First-principles data

Within DFT (r2SCAN), tetragonal (P42/nmc) HfO2 with Ca on 3.12% of the cation sites and compensating vacancies on 1.56% of the O sites (clamped to the polar phase's (111) plane at -1% biaxial strain, in its own lowest orientation, one quasi-random Hf31CaO63 cell) (remark: not checked against measurements; the tetragonal cell is distorted, and is tetragonal only on average) is found to have a shortest edge of the pseudocubic cell of 5.074 Å, a middle edge of the pseudocubic cell of 5.084 Å and a longest edge of the pseudocubic cell of 5.185 Å.

Within r2SCAN+rVV10, antipolar orthorhombic (Pbca) HfO2 with Zr on 25% of the cation sites, with the dopants filling adjacent cation planes in turn, normal to the polar phase's c axis (stress-free, Hf24Zr8O64 cell) is found to have a shortest edge of the pseudocubic cell of 5.002 Å, a middle edge of the pseudocubic cell of 5.057 Å and a longest edge of the pseudocubic cell of 5.229 Å.

Within DFT (r2SCAN), antipolar Pbca ZrO2 co-doped with 6.25% Y on the cation sublattice and 3.12% F on the anion sublattice (stress-free, one quasi-random Zr30Y2O62F2 cell) (remark: not checked against measurements) is found to have a shortest edge of the pseudocubic cell of 5.062 Å, a middle edge of the pseudocubic cell of 5.123 Å and a longest edge of the pseudocubic cell of 5.285 Å.

Within DFT-LDA, Hf0.5Zr0.5O2, tetragonal, S.G. P42/nmc, 6.25% of cation sites occupied by Sn (stress-free, one quasi-random Hf15Zr15Sn2O64 cell) (remark: not checked against measurements) is found to have a shortest edge of the pseudocubic cell of 5.020 Å, a middle edge of the pseudocubic cell of 5.021 Å and a longest edge of the pseudocubic cell of 5.120 Å.

Within DFT (r2SCAN), monoclinic (P21/c) Hf0.5Zr0.5O2 with Ti on 12.5% of the cation sites (stress-free, one quasi-random Hf14Zr14Ti4O64 cell) (remark: not checked against measurements) is found to have a shortest edge of the pseudocubic cell of 5.093 Å, a middle edge of the pseudocubic cell of 5.167 Å and a longest edge of the pseudocubic cell of 5.289 Å.

monoclinic P21/c HfO2 with 3.12% cation-site Mg doping and 1.56% of O sites vacant for charge compensation (clamped to the polar phase's (111) plane at +3% biaxial strain, in its own lowest orientation, one quasi-random Hf31MgO63 cell) was studied in DFT-LDA (remark: not checked against measurements), where its shortest edge of the pseudocubic cell equals 4.916 Å, its middle edge of the pseudocubic cell equals 5.069 Å and its longest edge of the pseudocubic cell equals 5.280 Å.

Pbcn-phase HfO2 with Sn substituting 37.5% of the cations (stress-free, one quasi-random Hf20Sn12O64 cell) was studied in DFT-LDA (remark: not checked against measurements), where its shortest edge of the pseudocubic cell equals 4.845 Å, its middle edge of the pseudocubic cell equals 5.154 Å and its longest edge of the pseudocubic cell equals 5.649 Å.

P42/nmc tetragonal Hf0.5Zr0.5O2, Gd on 6.25% of cation sites, compensating O vacancies on 1.56% of O sites (clamped to the polar phase's (111) plane at +3% biaxial strain, in its own lowest orientation, one quasi-random Hf15Zr15Gd2O63 cell) was studied in DFT (PBEsol) (remark: not checked against measurements; the tetragonal cell is distorted, and is tetragonal only on average), where its shortest edge of the pseudocubic cell equals 5.133 Å, its middle edge of the pseudocubic cell equals 5.168 Å and its longest edge of the pseudocubic cell equals 5.209 Å.